Computed values

BaI3Br in Cm, monoclinic / r2SCAN+rVV10 / density ρ: 4.78 g/cm³ / ΔE vs. competing phases: 82 meV per atom / cohesive energy per atom: 2.95 eV per atom
Tl2DyCuTe3 in R3m / r2SCAN (remark: 4f moments left out) / magnetic moment per atom: 0.00 μB/atom